DFT results

Q: What does r2SCAN+rVV10 with PBEsol's Born charges and ε∞ give for rutile TiO2 with 1 Ti replaced by Al and 1 O by F in a supercell of 8 formula units (most stable configuration found, (110)-oriented film, -2% in-plane biaxial strain, Cm symmetry, axes of the ideal rutile cell, a ≤ b, monodomain, fixed strain, 0 K) (remark: this method missed its lab check; the cell is polar, so this may be a frozen ferroelectric's response; undoped rutile TiO2 comes out much too soft)?
A: The minimum eigenvalue of the total (electronic + ionic) dielectric tensor is 34.8, the intermediate principal component of the diagonalized static dielectric tensor is 48.2 and the static dielectric constant κ along the highest-permittivity principal axis is 88.4.

Q: What does LDA give for a (001) rs-MgO/rs-BeO SL (3 and 1 cation planes in turn, stress-free, space group Pmc21, pseudocubic axes a ≤ b, single domain at 0 K and fixed strain) (remark: not checked against measurements; functionals disagree over twofold along one direction; functionals give different space groups; r2SCAN+rVV10 misses the rise in permittivity seen in real (Be,Mg)O films)?
A: The minimum eigenvalue of the total (electronic + ionic) dielectric tensor is 9.74, the intermediate principal component of the diagonalized static dielectric tensor is 9.93 and the static dielectric constant κ along the highest-permittivity principal axis is 34.6.

Task: estimate the r2SCAN+rVV10 with PBEsol's Born charges and ε∞ result for the perovskite phase of AgNbO3 (P21/c symmetry, cell clamped at its zero-stress size and shape, pseudocubic a ≤ b ≤ c, single domain, T = 0 K) (remark: this method missed its lab check).
Answer: minimum eigenvalue of the total (electronic + ionic) dielectric tensor 36.9, intermediate principal component of the diagonalized static dielectric tensor 67.0 and static dielectric constant κ along the highest-permittivity principal axis 98.4

Q: What does LDA give for the perovskite phase of SrTiO3 ((111) film clamped to the lattice of SrMoO3, space group P1, pseudocubic axes a ≤ b ≤ c, single domain at 0 K and fixed strain) (remark: the same calculation in r2SCAN+rVV10 missed its lab check; a very soft mode makes the permittivity uncertain normal to the film; functionals disagree over twofold along one direction; functionals give different space groups; the cell is polar, so this may be a frozen ferroelectric's response; omits the quantum motion that keeps real SrTiO3 non-polar)?
A: The minimum eigenvalue of the total (electronic + ionic) dielectric tensor is 169, the intermediate principal component of the diagonalized static dielectric tensor is 298 and the static dielectric constant κ along the highest-permittivity principal axis is 1090.

Task: estimate the GGA-PBEsol result for perovskite SrTiO3 with 1 Y substituting for Ti and 1 H interstitial per 4 formula units (lowest-energy config. found, stress = 0, SG P1, pseudocubic a ≤ b ≤ c, single domain, 0 K, const. strain) (remark: the same calculation in r2SCAN+rVV10 missed its lab check; the cell is polar, so this may be a frozen ferroelectric's response; omits the quantum motion that keeps real SrTiO3 non-polar).
Answer: minimum eigenvalue of the total (electronic + ionic) dielectric tensor 24.2, intermediate principal component of the diagonalized static dielectric tensor 56.4 and static dielectric constant κ along the highest-permittivity principal axis 80.8

Task: estimate the r2SCAN+rVV10 with PBEsol's Born charges and ε∞ result for anatase TiO2 with 1 La for Ti and 1 Sb for Ti in 8 formula units (lowest arrangement found, stress-free, space group P1, the ideal anatase cell's axes a ≤ b, single domain at 0 K and fixed strain) (remark: this method missed its lab check; a very soft mode makes the permittivity uncertain along one axis; the cell is polar, so this may be a frozen ferroelectric's response).
Answer: minimum eigenvalue of the total (electronic + ionic) dielectric tensor 19.2, intermediate principal component of the diagonalized static dielectric tensor 26.5 and static dielectric constant κ along the highest-permittivity principal axis 86.5

Task: estimate the LDA result for a (100) superlattice of rutile TiO2 and GeO2 (7 and 1 cation planes in turn, stress-free, space group P2/m, the ideal rutile cell's axes, single domain at 0 K and fixed strain) (remark: the same calculation in r2SCAN+rVV10 missed its lab check; undoped rutile TiO2 comes out much too soft).
Answer: minimum eigenvalue of the total (electronic + ionic) dielectric tensor 71.0, intermediate principal component of the diagonalized static dielectric tensor 105 and static dielectric constant κ along the highest-permittivity principal axis 245

Q: What does r2SCAN+rVV10 with PBEsol's Born charges and ε∞ give for perovskite (SrTiO3)_4 containing 3 substitutional Ba at Sr positions (lowest arrangement found, (110) film at -2% biaxial strain, space group Pmm2, pseudocubic axes a ≤ b, single domain at 0 K and fixed strain) (remark: this method missed its lab check; for one orientation of the dopants; the cell is polar, so this may be a frozen ferroelectric's response; omits the quantum motion that keeps real SrTiO3 non-polar)?
A: The minimum eigenvalue of the total (electronic + ionic) dielectric tensor is 47.0, the intermediate principal component of the diagonalized static dielectric tensor is 62.1 and the static dielectric constant κ along the highest-permittivity principal axis is 166.